Calculated properties

Within HSE, substitutional Al on the Hf site adjacent to substitutional Sc on the Hf site in HfO2 (Pca2_1, orthorhombic) (remark: the host may rearrange around Al_Hf–Sc_Hf(0); shallow levels aren't counted) is found to have a max. stable charge state of 0 e.